According to r2SCAN, CFe2GeTh (Cmcm, #63) has a states at Fermi level of 0.109 per eV per atom. According to r2SCAN, CNb3Ti2 (P-1, #2) has a states at Fermi level of 0.95 per eV per atom. At the r2SCAN level, Ge3Ta2Zr (P2_1/c, #14) shows a states at Fermi level of 0.36 per eV per atom. At the r2SCAN level, FeAl2Ge (Cmcm) shows a states at Fermi level of 0.37 per eV per atom. At the r2SCAN level, Ge7Zr (Cmcm, #63) shows a states at Fermi level of 0.181 per eV per atom. At the r2SCAN level, Ca3Ru (R-3m, #166) shows a states at Fermi level of 0.60 per eV per atom. According to r2SCAN+rVV10, Bi5Ge4Hf (Pm, #6) has a states at Fermi level of 0.23 per eV per atom. According to r2SCAN, Ti4Ru3Cu3 (P21/m) has a states at Fermi level of 0.30 per eV per atom.